Simulation summary

PBEsol on HSE06 geometries run on monoclinic zirconium(IV) oxide, Cl_O-La_Zr, charge -1, spin 1/2, on the O site with 3 Zr at a mean 2.09 Å, about C1 symmetry, nucleus: Zr with 6 O at 2.05 to 2.30 Å and 1 Cl at 2.49 Å, with the most spin (remark: not checked against measurements; the sign means little, as η is near 1) finished: quadrupole interaction constant eQV_zz/h for zirconium-91 = 37.9 MHz
r2SCAN+rVV10 run on anatase TiO2 with 4 V for Ti and 1 Ti vacancy in 16 formula units, lowest arrangement found, stress-free, space group C2 (remark: not checked against measurements) finished: shortest lattice parameter = 3.768 Å, middle lattice parameter = 3.768 Å, longest cell parameter = 9.365 Å, formula unit volume V_fu = 33.24 Å3, greatest distance of any atom from its ideal site = 0.38 Å
harmonic transition-state theory on optB88-vdW//rev-vdW-DF2 run on reaction Rh(CH2CHCH2)(CO)2* → Rh(CH2CCH2)(CO)2* + H* on Si-terminated MnP-type RhSi(011) (axes b < a < c) precovered with 7.6 CH3 per nm², 1.58 nm² cell (remark: the same calculation in rev-vdW-DF2 missed its lab check on clean surfaces' barriers; the barrier may be far too high, as the path may not begin at the reactant's lowest pose; the layer rearranges into a higher form than its reference, and a lower one may exist; the search may have missed a lower arrangement of the layer; the barrier may be too low, as DFT didn't follow the whole path; may be too fast, as any rise to the separated fragments isn't counted) finished: log10 of the reactive sticking probability at 300 °C, assuming no blocking by the layer = -18.2
ωB97M-V/SMD//B3LYP-D4 run on second transition state in the aqueous cleavage of the Zr-O bond of Zr(OH)3-OZr(OH)3 (a cluster model of ZrO2) by acetic acid, 3 further explicit waters, etchant at 1 mol/L, a path on which the metal first binds the new group; at this point: H transfer finished: Zr(central)–O(leaving) Wiberg index = 0.26, IAO-derived charge of the zirconium center = 1.72 e, intrinsic atomic orbital (IAO) charge of the departing oxygen = -0.76 e
TASK on r2SCAN geometries run on heavily doped GaSb (F-43m) with 3.12% substitution of Ga by Ca ([Ca] = 5.5×10²⁰ cm⁻³), periodic array of neutral dopants, at the undoped r2SCAN+rVV10 lattice, site symmetry 3m, no spin-orbit coupling (remark: not checked against measurements; another form is close in energy, and other methods may prefer it) finished: distance of the Fermi level below the top of the valence band when as many holes are added to the undoped host's rigid bands = 0.272 eV, DOS(E_F) of the pristine host under equivalent rigid-band hole doping = 3.2e+21 per eV per cm³
DFT-PBEsol run on CuAl2 (space group I4/mcm), randomly placed Cl atoms on Al sites, 11.9 per 100 lattice sites, or 18% of the Al sites (remark: the lattice partly rebuilt itself on relaxing; a cell changed shape, which a film might not allow) finished: typical nearest-neighbor distance d(Cl–Cl) = 3.03 Å, typical distance d(Cl–Cu) to the closest Cu atom = 2.53 Å, typical distance d(Cl–Al) to the closest Al atom = 2.36 Å, typical nearest-neighbor distance d(Cu–Cu) = 2.46 Å, typical distance d(Cu–Al) to the closest Al atom = 2.46 Å, typical nearest-neighbor distance d(Al–Al) = 2.73 Å
optB88-vdW//rev-vdW-DF2 run on HI on (0001)-oriented ruthenium with a preadsorbed MeCp density of 1.9 × 10¹⁴ cm⁻², 1.59 nm² cell (remark: the same calculation in rev-vdW-DF2 missed its lab check on clean surfaces; an adsorbed state may be short-lived; the clean surface's cell may differ in width) finished: ΔE_ads relative to the clean surface (positive = weaker adsorption) = 0.00 eV
r2SCAN+rVV10 run on Ta(110)/w-Zn0.67Mg0.33O(0001)/Ta(110) capacitor in short circuit, 8 cation planes thick, ordered alloy with zigzag chains of the rarer cation, bcc Ta strained to fit the film, single domain (remark: not checked against measurements; an interface reacted; carriers spilled into the film in r2SCAN+rVV10, so barriers and fields reflect a pinned band edge, not the interface) finished: out-of-plane zero-field polarization of the structure at the film center, relative to the layered hexagonal phase = 82.6 μC/cm², dielectric displacement at the film centre = 82.9 μC/cm²
transition-state theory with Eckart tunneling on ωB97M-V//ωB97X-D3(BJ) run on gas-phase addition Mo((CH3)3CN)2(N(CH3)2)2 + BH3 → MoH(BH2NC(CH3)3)((CH3)3CN)(N(CH3)2)2 (remark: not checked against measurements; in ωB97M-V at 300 °C it's limited by collisions, so only an upper bound; overstated, as the saddle lies below the reactants; may be far slower at low pressure; the pair may be trapped as a complex) finished: decadic logarithm of the fraction of reactive collisions in the infinite-pressure limit at 100 °C = 0.0, decadic logarithm of the fraction of reactive collisions in the infinite-pressure limit at 200 °C = 0.0, decadic logarithm of the fraction of reactive collisions in the infinite-pressure limit at 300 °C = -0.1, decadic logarithm of the fraction of reactive collisions in the infinite-pressure limit at 400 °C = -0.3
binary-encounter-Bethe (BEB) theory on Hartree-Fock orbitals with an ωB97M-V threshold run on gaseous CoCp(NH3), name: ammine(cyclopentadienyl)cobalt (remark: not checked against measurements) finished: total electron ionization cross section at 70 eV = 18.3 Å², total electron ionization cross section at 100 eV = 18.2 Å², total electron ionization cross section at 200 eV = 15.2 Å², total electron ionization cross section at 500 eV = 9.38 Å², total electron ionization cross section at 1000 eV = 5.84 Å²
r2SCAN+rVV10 run on adsorbate-free W (110) facet, C atom (bonded to 2 H, O and C; one of 4 alike) of intact adsorbed Si(OEt)4, coverage 0.88 per nm² (remark: partly dissociated, with a bond stretched by over 18%; at best metastable, as a reacted form is lower) finished: smallest bond length d(C–H) = 1.09 Å, longest C–H bond = 1.10 Å, internuclear distance of the carbon-oxygen bond = 1.45 Å, d(C–C) = 1.51 Å, vertical offset Δz from the highest non-H atom of the pre-adsorption surface = 3.3 Å
r2SCAN+rVV10 run on polar Pca2₁ HfO2 containing Y on 6.25% of cation sites together with compensating O-site vacancies on 1.56% of O sites, clamped to the polar phase's (111) plane at -1% biaxial strain, in its own lowest orientation, one quasi-random Hf30Y2O63 cell finished: mean Bader net atomic charge on yttrium = 2.23 e, mean Bader net atomic charge on hafnium = 2.73 e, mean Bader net atomic charge on oxygen = -1.37 e
DFT-PBEsol run on AlN(10-10) surface with each top-layer Al capped by one OH and each top-layer N by one H, band of the bend of NH bonded to three Al (the lower in wavenumber of 2 such; one mode per cell) at the reacting site after the step O-H* + HfCl4 → O-HfCl3* + HCl, 0.9 nm² cell (remark: not checked against measurements; the product may have lower forms; rough, from few k-points) finished: IR intensity per cell summed over both in-plane directions = 460 km/mol
LAK on r2SCAN geometries run on cubic SrTiO3 (Pm-3m) with Nb on 3.7% of the Ti sites (6.2×10²⁰ cm⁻³), periodic array of neutral dopants, at the undoped r2SCAN lattice, no spin-orbit coupling (remark: not checked against measurements; forms that distort the whole host were lower) finished: E_F − E_C (undoped host with the same number of electrons in jellium) = 0.109 eV
r2SCAN+rVV10 run on germanium (100) surface (2×1) whose dimers each carry one hydrogen atom and one OH group, with all the groups on the same side of the row, surface O atom (bonded to H, and to B of the adsorbate; donating an H bond to O; 0.5 Å above the adsorbate-free surface's top heavy atom) beside reacted BCl3 (split into BCl2HO (with OH from the slab, with no bond to the surface) and Cl (on Ge)), coverage 0.78 per nm² (remark: other products may be lower) finished: internuclear distance of the oxygen-hydrogen bond = 0.99 Å, interatomic distance of the O-B bond (substrate to adsorbate) = 1.33 Å, donated H-bond length (H···O) = 1.63 Å
r2SCAN+rVV10 run on diamond(100)(2×1) + 7.9 Cl/nm², adsorbed on the bare symmetric-dimer surface, 1.01 nm² cell (remark: r2SCAN+rVV10's magnetism here may be an artefact) finished: mean net atomic charge (Bader) before modification, surface C that gains 1 added Cl neighbors = -0.04 e, ⟨q_Bader⟩ after modification, surface C coordinated by 1 added Cl = 0.16 e, initial mean bond distance to back-bonded C neighbours, intact bonds, for surface C that takes up 1 added Cl = 1.469 Å, mean d(C–C) of intact back bonds, post-modification, surface C with 1 added Cl = 1.569 Å
PBEsol + harmonic transition-state theory on rescaled r2SCAN geometries and vibrations run on titanium aluminum nitride (Ti2AlN) (space group P63/mmc, #194), migration of the C interstitial, at rest C takes a site of N and pushes that atom out, in the fastest direction, within the (001) plane, under 1 bar each of CH4 and H2, as if the solution stayed dilute and no compound formed (remark: not checked against measurements; the lowest interstitial has a host atom off its site, which may take a high barrier to reach; in the undisturbed crystal it would dissolve less, bind to vacancies more strongly and perhaps move faster; reaching this path from the most stable site may cost more) finished: log10 P (permeability in atoms/m/s, T = 100 °C) = -17.5, log10 P (permeability in atoms/m/s, T = 400 °C) = 2.6
DFT-r2SCAN run on In-Zn-O in the amorphous phase (In:Zn at. ratio 1:3), O atom (bonded to 3 In and 1 Zn; 3.52 Å from the defect) at interstitial H (charge +1; as a hydroxyl; nearest metals Zn at 2.3 Å, Zn at 2.5 Å, In at 2.6 Å, In at 2.9 Å and Zn at 2.9 Å) (remark: not checked against measurements; a learned potential made the glass; includes a lasting rearrangement of the glass; without the cell's charged background, about 0.2 eV higher per unit of positive charge; with the core hole its sign may differ) finished: initial-state contribution to the O 1s binding energy shift from the average over O atoms in the defect-free film = 0.14 eV, initial-state ΔBE(O 1s) vs. the same atom without the defect = 0.07 eV
rev-vdW-DF2 run on cyclo[CCHCH(O)CHCH] surface species on iridium (100) finished: shortest interfacial O–Ir bond, adsorbate O to surface Ir = 2.13 Å, shortest interfacial C–Ir bond, adsorbate C to surface Ir = 2.07 Å, r(O–C) within the adsorbate = 1.48 Å, maximum C-C bond length within the adsorbate = 1.55 Å
PBEsol on HSE06 geometries run on wurtzite ZnO (space group P63mc), Ag on Zn's site next to a vacancy of Zn, charge -2, spin 1/2, about Cs symmetry, nucleus: Zn with 4 O at 1.89 to 2.00 Å, 2.96 Å from the atom with the most spin, mean of 2 alike finished: ⁶⁷Zn quadrupolar coupling constant C_Q = -15.4 MHz, Voronoi atomic spin population ρ = 0.006 electrons
r2SCAN+rVV10 run on zincblende ZnS(110) surface with one H2S adsorbed per surface Zn atom and 1/3 of the molecules dissociated to SH + H, band of the S-H stretch of hydrogen-bonded SH2 bonded to Zn (the lower in wavenumber of 2 such; one mode per cell) at the reacting site after the step S-H* + MoO2Cl2 → S-MoO2Cl* + HCl, 1.2 nm² cell (remark: the product may have lower forms) finished: mean bond distance of the stretching bonds = 1.375 Å, bond-parallel Cartesian force constant k_∥ between the two bonded atoms = 19.1 eV/Å², H···S hydrogen-bond length = 2.32 Å
DFT-r2SCAN run on bare Mo(110), one impact of a neutral 50 eV Ar atom, incident at 55° from the normal, on a line that passes 1.26 Å from Mo at the top and 1.00 Å from Mo at the top, slab at 0 K, at the moment of the greatest force on the projectile (remark: not checked against measurements; one trajectory, not a mean) finished: potential energy relative to the slab at rest and the projectile at infinity = 18.90 eV
RPBE ΔSCF on r2SCAN+rVV10 geometries run on bare Rh(111), Al atom (in CH3Al; bonded to C, and to 3 Rh of the surface) of the adsorbed product of the step AlMe2* → AlMe* + Me* (earlier: AlMe3 monomer dissociates at its bond to Me), coverage 1.01 per nm² (remark: not checked against measurements; the product may have lower forms) finished: core-level Al 2p3/2 binding-energy shift (relative to Al bonded to 3 C in gaseous AlMe3, after adding the adsorbate-free surface's work function) = -2.08 eV
r2SCAN ΔSCF on r2SCAN+rVV10 geometries run on clean β-Si3N4(0001) surface, C atom (bonded to O and Mo; C-O 1.13 Å, C-Mo 2.14 Å) of intact adsorbed Mo(CO)6, coverage 0.67 per nm² (remark: not checked against measurements; the surface is metastable, as it has a lower form; at best metastable, as a reacted form is lower) finished: initial-state part of the C 1s shift (relative to C bonded to O and Mo in gaseous hexacarbonylmolybdenum) = 0.75 eV